Q: What does SCAN give for CrFeB2 (space group Amm2) (remark: doubtful: it includes the strain energy of another functional's geometry)?
A: The formation enthalpy is -0.4 eV/atom.

When Ag2GeS3 (Cmc21) is measured, the formation enthalpy is -198 kJ/mol (298 K, EMF).
Q: What does GGA-PBEsol give for Ag2GeS3 (space group Cmc21)?
A: The formation enthalpy is -0.2 eV/atom.